First-principles data

| compound | symmetry | system | functional | remark | result |
|---|---|---|---|---|---|
| monoclinic O$_{7}$Si$_{2}$TiY | C2, #5 | neutral O vacancy (V$_{O}$) (site 4 of 4), calculated in a cell of 33 atoms | DFT (PBEsol) | - | M$_{tot}$ per cell 3 μB; largest on-site spin moment 0.722 μB |
| orthorhombic Al$_{4}$CoNi$_{3}$ | Cmmm, #65 | Zn dopant on an Al site (Zn$_{Al}$), x_Zn = 4.17% | DFT (r2SCAN) | doubtful | M$_{tot}$ per cell 8.272 μB |